First-principles data

C-type yttrium sesquioxide, Ca<sub>Y</sub>-Ge<sub>Y</sub> associate, charge +2, spin 1, on the Y site with 6 O at a mean 2.28 Å and the Y site with 6 O at a mean 2.28 Å, about C1 symmetry, nucleus: Y with 6 O at 2.20 to 2.46 Å, 4.7 Å from the atom with the most spin | DD-PBE0 on HSE06 geometries | ∫(ρ↑ − ρ↓) dV over the atom's Voronoi cell: -0.013 electrons
α-cristobalite SiO<sub>2</sub>(101) slab with 4.9 single Si–OH groups per square nanometer of surface, reaction OH* + AcOH → OAc* + H2O (surface group's replacement), computational cell spanning 1.63 nm^2 | HSE06-D3(BJ)//r²SCAN+rVV10 with a CCSD(T) cluster correction (remark: not checked against measurements) | activation energy from the adsorbed state: 1.25 eV | TS energy relative to isolated reactants: 0.31 eV | back-reaction barrier from the surface-bound products: 0.84 eV